LaNiIn (P-62m), (10-10) surface, 12.8 Å film | PET-OMat-S (machine-learned potential) | surface energy: 0.92 J/m2